Computed values

P in place of one Pd atom 4.5 Å below the Pd(111) surface by BEEF-vdW on rescaled rev-vdW-DF2 geometries (remark: the same calculation in rev-vdW-DF2 missed its lab check on pure metals) → substitution energy (P taken from gaseous PH3 minus 3/2 H2, Pd returned to solid Pd) -1.08 eV
single ruthenium atom substituted into the tantalum lattice 2.2 Å beneath the (110) face by BEEF-vdW on rescaled rev-vdW-DF2 geometries (remark: the same calculation in rev-vdW-DF2 missed its lab check on pure metals) → substitution energy (Ru taken from solid Ru, Ta returned to solid Ta) -0.83 eV, segregation energy (from the like site 4.6 Å deep, negative if this site is favored) 0.33 eV